Simulation summary

compound, space group, system, theory, remark, result
LaInSi2, "P-3m1, No. 164", -, r²SCAN, -, electronic density of states near the Fermi level (within about 0.4 eV) 0.315 states/eV per atom
L12 LaPb3, Pm-3m, -, LDA, -, electronic density of states near the Fermi level (within about 0.4 eV) 0.570 states/eV per atom
Pb6S5, "C2/m, No. 12", +1% biaxial strain in the (001) plane, r²SCAN, -, electronic density of states near the Fermi level (within about 0.4 eV) 0.148 states/eV per atom; E(ε) − E(0) 0.784 meV/atom; ⟨σ∥⟩ (tension positive) 0.454 GPa
TaNb2Au6Ga3, "Cmmm, No. 65", -, HSEsol, -, electronic density of states near the Fermi level (within about 0.4 eV) 0.383 states/eV per atom
CuAl5, "I4/mcm, No. 140", -, r²SCAN+SOC, -, electronic density of states near the Fermi level (within about 0.4 eV) 0.324 states/eV per atom
Sc3RuLiAg, "I4/mmm, No. 139", -, optB88-vdW, -, electronic density of states near the Fermi level (within about 0.4 eV) 0.829 states/eV per atom
L10 NiPd, -, -, LDA, "doubtful: the run may have ended in a false, metastable or unconverged electronic or spin state", electronic density of states near the Fermi level (within about 0.4 eV) 1.875 states/eV per atom; largest atomic spin magnetic moment 0.000 μ_B
HfPd2Al, "I4/mmm, No. 139", -, PBEsol, -, electronic density of states near the Fermi level (within about 0.4 eV) 0.541 states/eV per atom; relative energy vs. the Fm-3m polymorph 0.46 meV/atom
L10-ordered IrMn, -, +2.25% uniaxial strain along [001], PBEsol, -, electronic density of states near the Fermi level (within about 0.4 eV) 1.014 states/eV per atom; largest normal-mode wavenumber at the simulation cell's Brillouin-zone center 279.6 cm-1; largest atomic spin magnetic moment 2.006 μ_B; E(ε) − E(0) 6.672 meV/atom; stress along the uniaxial loading direction (positive for tension) 7.419 GPa
Ta5MoN6, "P-62m, No. 189", -, r²SCAN, -, electronic density of states near the Fermi level (within about 0.4 eV) 0.242 states/eV per atom
SnGe8Pb3, "Pmm2, No. 25", at 0.5 GPa, r²SCAN, -, electronic density of states near the Fermi level (within about 0.4 eV) 0.140 states/eV per atom
ScNi3B2, "P6/mmm, No. 191", -, HSE06, -, electronic density of states near the Fermi level (within about 0.4 eV) 0.413 states/eV per atom